DFT results

According to r2SCAN, As on O's site in alpha-Al2O3 (R-3c) (charge +1, atom: O with 3 Al at 1.87 to 2.16 Å and 1 As at 1.98 Å, 2.0 Å from the defect) has a QTAIM atomic charge of O in the ground state of -1.47 e and an O Bader charge variation ΔQ with respect to the perfect lattice of 0.20 e.

According to r2SCAN on r2SCAN+rVV10 geometries, a surface O atom (bonded to Si, and to Hf of the adsorbate; 0.3 Å below the adsorbate-free surface's top heavy atom) beside the adsorbed product of the step O-Hf(C5H5)(NMe2)2* + MeOH → O-Hf(C5H5)(NMe2)(OMe)* + HNMe2 (earlier: HfCp(NMe2)3 binds at O-H and loses NMe2 as HNMe2) on low-cristobalite SiO2 (101) facet terminated by single silanols at 4.9/nm² (θ = 0.61 nm⁻²) (remark: the product may have lower forms) has an atoms-in-molecules (AIM) charge on O in the ground state of -1.48 e and a QTAIM charge of O in the presence of the core hole, including the hole's charge of -0.84 e.

At the r2SCAN level, a substitutional W impurity at the Hf site in HfZrO4 (Pc) (polar o-phase, (001) planes stacked Hf/Zr/Hf/Zr, q = +2) shows a Bader partial charge q on one oxygen atom lying 1.8 Å from the defect center of -1.13 e, an average Bader charge of 4 O atoms 2.0 Å from the defect center of -1.24 e, an average Bader charge of 2 O atoms 2.2 Å from the defect center of -1.29 e, a Bader partial charge q on one oxygen atom lying 3.3 Å from the defect center of -1.31 e, a Bader partial charge q on one oxygen atom lying 3.4 Å from the defect center of -1.31 e and an average Bader charge of 2 Zr atoms 3.4 Å from the defect center of 2.67 e.

At the r2SCAN on r2SCAN+rVV10 geometries level, an O atom (in C5MoO5; bonded to C; O-C 1.14 Å) of reacted Mo(CO)6 (split into C5MoO5 (on Si) and CO (on Si)) on bare (100)-oriented silicon surface with asymmetric dimers in a primitive (2×2) pattern (θ = 0.85 nm⁻²) (remark: other products may be lower) shows an atoms-in-molecules (AIM) charge on O in the ground state of -1.14 e.

According to r2SCAN on r2SCAN+rVV10 geometries, a surface O atom (bonded to Ga, Zn and In, and to Mg of the adsorbate; 1.7 Å below the adsorbate-free surface's top heavy atom) beside intact adsorbed MgCp2 on bare amorphous InGaZnO4 (coverage 0.86 per nm²) (remark: one small patch, and a learned potential made the glass; partly dissociated, with a bond stretched by over 18%; at best metastable, as a reacted form is lower) has an atoms-in-molecules (AIM) charge on O in the ground state of -1.37 e and a QTAIM charge of O in the presence of the core hole, including the hole's charge of -0.84 e.

At the r2SCAN on r2SCAN+rVV10 geometries level, a surface O atom (bonded to Ru, and to Si of the adsorbate; 0.8 Å above the adsorbate-free surface's top heavy atom) beside reacted SiH3Cl (split into ClHSi (on O and Ru) and 2 × H (on Ru)) on 0.25 ML O(hcp)/Ru(0001)-(2×2) (θ = 0.99 nm⁻²) (remark: other products may be lower) shows an atoms-in-molecules (AIM) charge on O in the ground state of -1.32 e and a QTAIM charge of O in the presence of the core hole, including the hole's charge of -0.85 e.

At the r2SCAN level, an O atom (bonded to 1 Al at 1.86 Å and 2 Hf at 2.02 to 2.14 Å; bonded to the added Al; 2.1 Å into the amorphous HfO2 from the electrode's outer plane) at Al on Ti's site (0.3 Å outside the electrode's outer plane) in a stack of TiN(001)/a-HfO2/TiN(001) stack (remark: one small model of the interface; the stack has a lower, rebuilt form) shows an oxygen net charge from Bader partitioning of the ground-state density of -1.47 e and a core-hole-induced increase in on-site electron occupation for bands within about 1 eV of EF of 0.00.

At the r2SCAN level, a substitutional As impurity at the Zr site in monoclinic ZrO2 (charge state -1) shows an average Bader charge of 2 O atoms 1.8 Å from the defect center of -1.28 e, a Bader partial charge q on one oxygen atom lying 1.9 Å from the defect center of -1.28 e, an average Bader charge of 3 O atoms 2.6 Å from the defect center of -1.31 e, a Bader partial charge q on one oxygen atom lying 2.7 Å from the defect center of -1.31 e, a Bader partial charge q on one zirconium atom lying 3.1 Å from the defect center of 2.64 e and a Bader partial charge q on one zirconium atom lying 3.4 Å from the defect center of 2.66 e.

At the r2SCAN level, Mg on Hf's site next to a vacancy of O in monoclinic HfO2 (P21/c) (charge 0, on the O site with 3 Hf at 2.04 to 2.14 Å) shows a Bader partial charge q on one oxygen atom lying 2.0 Å from the defect center of -1.33 e, a Bader partial charge q on one oxygen atom lying 2.1 Å from the defect center of -1.34 e, a Bader partial charge q on one oxygen atom lying 2.3 Å from the defect center of -1.38 e, a Bader partial charge q on one oxygen atom lying 2.4 Å from the defect center of -1.36 e, a Bader partial charge q on one hafnium atom lying 2.8 Å from the defect center of 2.60 e and a Bader charge of one O atom 3.0 Å from the defect center (lower value of the 2 types at that distance) of -1.39 e.

According to r2SCAN on r2SCAN+rVV10 geometries, a surface O atom (bonded to 3 Ti; accepting an H bond from N; 0.1 Å below the adsorbate-free surface's top heavy atom) beside reacted trimethyl(pyrrolidino)silane (turned into C7H18NSi (with H from the slab, with no bond to the surface)) on TiN(111) with a mixed O/OH termination (O:OH = 2:1) filling all sites of the next N layer (θ = 1.08 nm⁻²) (remark: an idealized termination; other products may be lower) has an atoms-in-molecules (AIM) charge on O in the ground state of -1.28 e.

According to r2SCAN on r2SCAN+rVV10 geometries, an O atom (bonded to 2 H, and to Ti of the surface) of intact adsorbed H2O on pristine C54 TiSi2(001) (θ = 0.64 nm⁻²) (remark: the thin slab distorts; the surface is metastable, as it has a lower form) has an atoms-in-molecules (AIM) charge on O in the ground state of -1.30 e, a QTAIM charge of O in the presence of the core hole, including the hole's charge of -1.35 e and a number of electrons gained by the adsorbate on core-hole formation from Bader analysis, which overestimates the charge transfer of 0.67.

At the r2SCAN level, interstitial H next to interstitial H in rutile TiO2 (P42/mnm) (charge +2) shows a Bader partial charge q on one oxygen atom lying 0.9 Å from the defect center of -1.32 e, a Bader partial charge q on one titanium atom lying 1.8 Å from the defect center of 2.31 e, a Bader partial charge q on one oxygen atom lying 2.1 Å from the defect center of -1.31 e, a Bader partial charge q on one titanium atom lying 2.2 Å from the defect center of 2.32 e, a Bader partial charge q on one oxygen atom lying 2.2 Å from the defect center of -1.19 e and a Bader partial charge q on one oxygen atom lying 2.3 Å from the defect center of -1.17 e.